Crystal & Symmetry & System & Theory & Remark & Computed band gap [eV] \\
\hline
MgZn3SeTe3 & R3m & - & DSH & - & 2.8 \\
Eu$_{2}$PdCuP$_{2}$ & P$\bar{6}$m2, #187 & - & hybrid DFT (HSE06) & - & 0.0 \\
Ti$_{7}$In & Fm$\bar{3}$m, #225 & - & hybrid DFT (HSE06) & - & 0.0 \\
Zn$_{2}$SnSeS$_{3}$ & Cm, #8 & - & evGW@r²SCAN & - & 3.3 \\
Al$_{2}$BAs$_{3}$ & P3m1, #156 & -1% uniaxial strain along [0001] & HSEsol & - & 1.2 \\
BaLaGa2O6 & Fm-3m & - & hybrid DFT (HSE06) & - & 0.0 \\
Be2PN3 & Cmc21 & at 10 GPa & hybrid DFT (HSE06) & - & 6.3 \\
AlB2-type zirconium diboride & - & +4.5% shear strain between [0001] and [1-100] & HISS & - & 0.0 \\
K6O2Te & P-31m & - & DFT (r2SCAN) & - & 1.3 \\
In5AlSb6 & P-4m2 & - & revTPSS & doubtful: the gap is so narrow that the bands may be crossed or inverted & 0.1 \\
PtNi2Co3 & P4/mmm & on the lattice of PtNi2Al3 & DFT-PBEsol & - & 0.0 \\
CaTi2N3 & Immm & - & HSE03 & - & 0.0 \\
Co$_{4}$PtNi & P6/mmm, #191 & at 12 GPa & hybrid DFT (HSE06) & - & 0.0 \\
CsMg4PAs2 & P4/mmm & +1% biaxial strain in the (100) plane & r²SCAN+SOC & - & 1.7 \\
Mg$_{2}$Al$_{2}$Te$_{4}$Se & P$\bar{3}$m1, #164 & -1% uniaxial strain along [1-100] & ωB97X & - & 5.7 \\
MgYZr2C & P4/mmm & - & hybrid DFT (HSE06) & - & 0.0 \\